{"compound": "Ga-Zn-O in the amorphous phase (Ga:Zn at. ratio 1:1)", "system": "O atom (neighbours Ga at 1.83 Å (which has 4 O), Ga at 1.87 Å (3 O), Zn at 2.04 Å (4 O); 3.02 Å from the defect) at an O vacancy (charge +1; the missing O was bonded to 3 Ga; nearest metals Ga at 1.9 Å, Ga at 2.3 Å, Zn at 2.8 Å, Ga at 3.0 Å and Zn at 3.4 Å)", "method": "HSE06 on r2SCAN geometries", "remark": "not checked against measurements; a learned potential made the glass; this form is never the stable one in HSE06", "A_iso(¹⁷O) [MHz]": -85.0, "¹⁷O hyperfine principal value (smallest in magnitude) [MHz]": -75.0, "oxygen-17 principal hyperfine parameter A of intermediate magnitude [MHz]": -75.0, "principal ¹⁷O HFCC (largest in magnitude) [MHz]": -106}
{"compound": "dissociative (e,2e) reaction of gas-phase CrOBr2 leading to neutral CrOBr and the Br⁺ ion", "method": "ωB97M-V//ωB97X-D3(BJ)", "remark": "not checked against measurements", "minimum energy thermochemically required for the reaction at 0 K [eV]": 14.55}
{"compound": "the reaction SiI* → I* + Si* on Si-terminated NbSi2(10-12)", "method": "RPBE//rev-vdW-DF2", "remark": "not checked against measurements; a pose with a barely broken bond is lower", "energy change of the surface reaction, each species adsorbed on its own [eV]": -0.15}
{"compound": "gaseous Ta(NtBu)(NEtMe)2", "system": "name: (tert-butylimido)bis(ethylmethylamido)tantalum", "method": "ωB97M-V//ωB97X-D3(BJ)", "remark": "not checked against measurements", "vertical IE [eV]": 6.32, "adiabatic ionization potential with rearrangement of the cation [eV]": 5.68, "vertical electron affinity [eV]": 0.41, "electron affinity (adiabatic) [eV]": 0.53, "vertical detachment energy (VDE) of the anion [eV]": 0.57}
{"compound": "wurtzite-type Al0.75Sc0.25N with calcium substituted on 2.08% and silicon on 2.08% of the cation sites", "system": "zero external stress, random alloy modelled by one Al34Sc12SiCaN48 SQS", "method": "DFT (PBEsol)", "remark": "not checked against measurements", "a-axis length [Å]": 3.232, "lattice constant c [Å]": 5.013}
{"compound": "a-InGaZnO4 (low density, 5.53 g/cc)", "system": "O atom (bonded to 1 In and 2 Ga; 3.21 Å from the defect) at interstitial H (charge -1; as H on metal; nearest metals In at 1.7 Å, Ga at 2.9 Å, In at 2.9 Å, Ga at 3.4 Å and Ga at 3.5 Å)", "method": "r2SCAN meta-GGA", "remark": "not checked against measurements; a learned potential made the glass; usually not the lowest form at this charge; includes a lasting rearrangement of the glass; without the cell's charged background, about 0.2 eV higher per unit of positive charge; with the core hole its sign may differ", "initial-state O 1s core-level binding energy shift relative to the O average in the defect-free film [eV]": 0.10, "initial-state contribution to the O 1s binding energy shift, referenced to the same atom with no defect present [eV]": 0.03}
{"compound": "CoSi2", "space_group": "Fm-3m", "system": "free-standing 3.07 nm thick (111) film, 30 atomic layers, both faces Si-terminated and cut 0.77 Å above the next Co layer, with 8.2 F atoms/nm² adsorbed in an ordered layer on the top face, 300 K, current along [10-1]", "method": "RPBE on rescaled r2SCAN geometries", "remark": "not checked against measurements", "G_ball/W [G₀/nm]": 27.3, "ballistic conductance per unit area [×10¹⁵ S/m²]": 0.680, "ballistic conductance per unit area relative to bulk": 0.868, "conductivity relative to bulk at the same constant relaxation time": 0.707, "ballistic conductance ratio G/G_clean (same crystallographic direction)": 0.927}
{"compound": "wurtzite Al0.75Sc0.25N alloyed with Y at 8.33% of the cation sites", "system": "(0001) monodomain film, in-plane biaxial strain -1%, a single quasi-random Al32Sc12Y4N48 configuration", "method": "DFT (PBEsol)", "remark": "the same calculation in r2SCAN+rVV10 missed its lab check", "effective piezoelectric coefficient d33,f of a clamped film along the film normal [pm/V]": 10.19}